PBEsol+DMFT gives Sc₂Co₃Ir₃B₄ (P6/mmm) (1 + 1 superlattice) a largest lasting magnetic moment of any d shell in the paramagnetic regime of 0.272 μB, a largest unscreened (instantaneous) d-shell local moment of 1.421 μB and a m*/m_band of 1.316. PBEsol+DMFT gives ScNi₄Zn (F4̄3m) a largest lasting magnetic moment of any d shell in the paramagnetic regime of 0.094 μB, a largest unscreened (instantaneous) d-shell local moment of 0.992 μB and a m*/m_band of 1.507. PBEsol+DMFT gives L12 titanium trialuminide a largest lasting magnetic moment of any d shell in the paramagnetic regime of 0.169 μB, a largest unscreened (instantaneous) d-shell local moment of 1.655 μB and a m*/m_band of 1.129. PBEsol+DMFT predicts that Pt₂CoNi₂Al₃ (R3m) has a largest lasting magnetic moment of any d shell in the paramagnetic regime of 1.537 μB, a largest unscreened (instantaneous) d-shell local moment of 1.828 μB and a m*/m_band of 4.647. PBEsol+DMFT predicts that VPt (P4/mmm) has a largest lasting magnetic moment of any d shell in the paramagnetic regime of 0.315 μB, a largest unscreened (instantaneous) d-shell local moment of 1.933 μB and a m*/m_band of 1.379. PBEsol+DMFT predicts that MnZnMo₂O₈ (P2) (1 + 1 superlattice) has a largest lasting magnetic moment of any d shell in the paramagnetic regime of 4.723 μB and a largest unscreened (instantaneous) d-shell local moment of 4.754 μB. PBEsol+DMFT predicts that TaMoC₂ (P6̄m2) (2 + 2 superlattice) has a largest lasting magnetic moment of any d shell in the paramagnetic regime of 0.025 μB, a largest unscreened (instantaneous) d-shell local moment of 1.708 μB and a m*/m_band of 1.016. PBEsol+DMFT predicts that FeNiZn4CdAg (Pmm2) (2 + 2 superlattice) has a largest lasting magnetic moment of any d shell in the paramagnetic regime of 1.806 μB, a largest unscreened (instantaneous) d-shell local moment of 2.196 μB and a m*/m_band of 4.185. PBEsol+DMFT gives PdPtSi (P4/nmm) a largest lasting magnetic moment of any d shell in the paramagnetic regime of 0.014 μB, a largest unscreened (instantaneous) d-shell local moment of 0.711 μB and a m*/m_band of 1.012. PBEsol+DMFT gives TaRuSi (P-6m2) a largest lasting magnetic moment of any d shell in the paramagnetic regime of 0.077 μB, a largest unscreened (instantaneous) d-shell local moment of 1.465 μB and a m*/m_band of 1.052. PBEsol+DMFT predicts that TiNbPt₂Si₂ (P2₁/c) (2 + 2 superlattice) has a largest lasting magnetic moment of any d shell in the paramagnetic regime of 0.193 μB, a largest unscreened (instantaneous) d-shell local moment of 1.746 μB and a m*/m_band of 1.158. PBEsol+DMFT gives Sc₄Mn₂Fe₂Si₃Ge (Pm) (2 + 2 superlattice) a largest lasting magnetic moment of any d shell in the paramagnetic regime of 2.759 μB and a largest unscreened (instantaneous) d-shell local moment of 3.136 μB. PBEsol+DMFT gives Fe₃CoPdPt (P2/m) (1 + 1 superlattice) a largest lasting magnetic moment of any d shell in the paramagnetic regime of 2.466 μB and a largest unscreened (instantaneous) d-shell local moment of 2.731 μB. PBEsol+DMFT gives Ti₂Co₄CuRh (P4/mmm) (1 + 1 superlattice) a largest lasting magnetic moment of any d shell in the paramagnetic regime of 0.320 μB, a largest unscreened (instantaneous) d-shell local moment of 1.622 μB and a m*/m_band of 1.562. PBEsol+DMFT gives Ti₄Fe₂IrRh (P4/mmm) (1 + 1 superlattice) a largest lasting magnetic moment of any d shell in the paramagnetic regime of 0.795 μB, a largest unscreened (instantaneous) d-shell local moment of 1.843 μB and a m*/m_band of 1.695. PBEsol+DMFT predicts that Ta₂WTi (P4/mmm) has a largest lasting magnetic moment of any d shell in the paramagnetic regime of 0.258 μB, a largest unscreened (instantaneous) d-shell local moment of 1.634 μB and a m*/m_band of 1.091. PBEsol+DMFT gives Ni₄CuAu (P3̄m1) (2 + 2 superlattice) a largest lasting magnetic moment of any d shell in the paramagnetic regime of 0.367 μB, a largest unscreened (instantaneous) d-shell local moment of 1.028 μB and a m*/m_band of 2.486. PBEsol+DMFT predicts that BaSrNi₂S₆ (P6̄m2) (1 + 1 superlattice) has a largest lasting magnetic moment of any d shell in the paramagnetic regime of 0.020 μB and a largest unscreened (instantaneous) d-shell local moment of 1.101 μB. PBEsol+DMFT gives VMoMnGe (F4̄3m) (remark: not the ground state) a largest lasting magnetic moment of any d shell in the paramagnetic regime of 1.162 μB, a largest unscreened (instantaneous) d-shell local moment of 2.303 μB and a m*/m_band of 1.917. PBEsol+DMFT predicts that RhSi (Pnma) has a largest lasting magnetic moment of any d shell in the paramagnetic regime of 0.059 μB, a largest unscreened (instantaneous) d-shell local moment of 1.165 μB and a m*/m_band of 1.084. PBEsol+DMFT gives CrN (Pnma) a largest lasting magnetic moment of any d shell in the paramagnetic regime of 0.311 μB, a largest unscreened (instantaneous) d-shell local moment of 1.879 μB and a m*/m_band of 1.453. PBEsol+DMFT gives cubic Laves phase NbCo₂ a largest lasting magnetic moment of any d shell in the paramagnetic regime of 0.249 μB, a largest unscreened (instantaneous) d-shell local moment of 1.754 μB and a m*/m_band of 1.396. PBEsol+DMFT gives FeCo₂Ni₂Pt (Amm2) (1 + 1 superlattice) a largest lasting magnetic moment of any d shell in the paramagnetic regime of 2.317 μB and a largest unscreened (instantaneous) d-shell local moment of 2.644 μB. PBEsol+DMFT predicts that NbRuO₄ (Cmmm) (1 + 1 superlattice) has a largest lasting magnetic moment of any d shell in the paramagnetic regime of 0.862 μB and a largest unscreened (instantaneous) d-shell local moment of 1.392 μB.